Calculated properties

crystal	space group	functional	result
V2Ni3Rh3	Pmmm	r2SCAN meta-GGA	average Bader volume of V 9.1 Å^3; average Bader volume of Ni 11.4 Å^3; average Bader volume of Rh 15.3 Å^3
Cr3Fe3SiAs2	P-62m	r2SCAN meta-GGA	average Bader volume of Cr 11.0 Å^3; average Bader volume of Fe 11.8 Å^3; average Bader volume of Si 13.8 Å^3; average Bader volume of As 18.5 Å^3
Ba2SrPd	Immm	r2SCAN+rVV10	average Bader volume of Ba 45.7 Å^3; average Bader volume of Sr 49.5 Å^3; average Bader volume of Pd 48.9 Å^3
Ta2PtSe4S2	C2/m	r2SCAN+rVV10	average Bader volume of Pt 20.5 Å^3; average Bader volume of Ta 12.4 Å^3; average Bader volume of Se 25.2 Å^3; average Bader volume of S 23.9 Å^3
Fr3OAt	P63/mmc	r2SCAN+rVV10	average Bader volume of Fr 43.6 Å^3; average Bader volume of O 17.9 Å^3; average Bader volume of At 64.1 Å^3
lithium monophosphide (LiP)	P21/c	r2SCAN meta-GGA	average Bader volume of Li 3.7 Å^3; average Bader volume of P 27.6 Å^3
KGdTeSe	R3m	r2SCAN+rVV10	average Bader volume of K 21.8 Å^3; average Bader volume of Gd 18.4 Å^3; average Bader volume of Te 47.9 Å^3; average Bader volume of Se 40.6 Å^3
PbNp(PO4)2	R-3	r2SCAN+U	average Bader volume of Pb 21.2 Å^3; average Bader volume of Np 16.4 Å^3; average Bader volume of P 2.8 Å^3; average Bader volume of O 14.4 Å^3
ScMgRh4Al2	P4/mmm	r2SCAN meta-GGA	average Bader volume of Sc 9.1 Å^3; average Bader volume of Mg 4.8 Å^3; average Bader volume of Rh 21.7 Å^3; average Bader volume of Al 6.7 Å^3
Rb2Ni2PdS4	Fmmm	r2SCAN meta-GGA	average Bader volume of Rb 27.6 Å^3; average Bader volume of Ni 13.6 Å^3; average Bader volume of Pd 19.6 Å^3; average Bader volume of S 26.6 Å^3
LuPd2Ge	Pnma	r2SCAN meta-GGA	average Bader volume of Lu 14.6 Å^3; average Bader volume of Pd 19.9 Å^3; average Bader volume of Ge 16.0 Å^3
Rh3AuGa2	P4/mmm	r2SCAN meta-GGA	average Bader volume of Rh 15.7 Å^3; average Bader volume of Au 17.7 Å^3; average Bader volume of Ga 10.4 Å^3
stannous sulfate (SnSO4)	P21/c	r2SCAN meta-GGA	average Bader volume of Sn 23.4 Å^3; average Bader volume of S 3.5 Å^3; average Bader volume of O 15.8 Å^3
MnPt4Al3	R-3m	r2SCAN meta-GGA	average Bader volume of Mn 10.4 Å^3; average Bader volume of Pt 22.9 Å^3; average Bader volume of Al 5.1 Å^3
uranyl fluoride (UO2F2)	R-3m	r2SCAN+rVV10	average Bader volume of U 14.4 Å^3; average Bader volume of O 17.2 Å^3; average Bader volume of F 12.9 Å^3
ZrPd6Zn5	Cmmm	r2SCAN meta-GGA	average Bader volume of Zr 12.5 Å^3; average Bader volume of Pd 17.4 Å^3; average Bader volume of Zn 11.9 Å^3
In12GaBi3	P4/mmm	r2SCAN meta-GGA	average Bader volume of In 26.3 Å^3; average Bader volume of Ga 22.8 Å^3; average Bader volume of Bi 32.8 Å^3
Ca4V2O9	P-3c1	r2SCAN meta-GGA	average Bader volume of Ca 11.8 Å^3; average Bader volume of V 6.4 Å^3; average Bader volume of O 14.1 Å^3
Ba2Ag4Sn3Ge	P-4m2	r2SCAN meta-GGA	average Bader volume of Ba 27.7 Å^3; average Bader volume of Ag 24.1 Å^3; average Bader volume of Sn 28.0 Å^3; average Bader volume of Ge 24.9 Å^3
RbAgH2Cl4	I222	r2SCAN+rVV10	average Bader volume of Rb 26.5 Å^3; average Bader volume of Ag 23.2 Å^3; average Bader volume of H 2.6 Å^3; average Bader volume of Cl 30.3 Å^3
CoPdP	P4/nmm	r2SCAN meta-GGA	average Bader volume of Co 9.6 Å^3; average Bader volume of Pd 14.9 Å^3; average Bader volume of P 12.7 Å^3
triple perovskite barium nickel niobate	-	r2SCAN+U	average Bader volume of Ba 21.2 Å^3; average Bader volume of Ni 8.9 Å^3; average Bader volume of Nb 8.9 Å^3; average Bader volume of O 12.6 Å^3
La3Ru2Ge4	C2/m	r2SCAN meta-GGA	average Bader volume of La 22.6 Å^3; average Bader volume of Ru 20.9 Å^3; average Bader volume of Ge 23.0 Å^3
SrPd4Sn6	I-42m	r2SCAN meta-GGA	average Bader volume of Sr 19.7 Å^3; average Bader volume of Pd 20.4 Å^3; average Bader volume of Sn 25.1 Å^3